With r2SCAN meta-GGA, we obtain for LuTeF in R-3m a mean electron mass of 0.39 m_e.